Compound; Space group; Case; Theory; Remark; Result
rhombohedral Al4C3; -; -; GGA-PBEsol; -; mh* (harmonic average over directions) 0.710 m₀
trigonal GeSi5; P3m1, #156; biaxially strained by -2% in the (0001) plane; GGA-PBE; -; "mh* (harmonic average over directions) 0.231 m₀; energy relative to the unstrained structure 11.53 meV/atom; average in-plane stress (tensile positive) -4.523 GPa"
tetragonal Ca2Cr2SiO7; P-421m, #113; -; PBE+U; -; "lattice parameter a 7.685 Å; c 5.497 Å"
orthorhombic K2ZrO3; Pnma, #62; shear strain of +2.25% between the [001] and [010] directions; r²SCAN; -; calculated bandgap 4.37 eV
tetragonal ordered Ge0.2Si0.8C; I-4m2, #119; -; LDA; doubtful; electron effective mass m* 0.29 m₀
tetragonal Sn3ZrPtS7; I4mm, #107; -; MACE-MPA-0 (machine-learned potential); without LO-TO splitting; highest Γ-point phonon frequency 364 1/cm
hexagonal CdSiTe2; P-6m2, #187; -; rSCAN; doubtful; electronic DOS in a window of about ±0.2 eV centered on the Fermi energy 0.188 states/eV per atom
tetragonal Fe2CoPd; P4/mmm, #123; -; GGA-PBEsol; -; "electronic DOS in a window of about ±0.2 eV centered on the Fermi energy 0.730 states/eV per atom; mean Fermi speed 3.338 10⁵ m/s; degree of spin polarisation around EF -59.96 %; maximum site-projected spin moment 2.794 μ_B"